{"compound": "structure no. 390437 of silicon after addition of 1 nitrogen and 2 silicon atom(s)", "method": "PBEsol", "E − E_start [eV]": 0.51}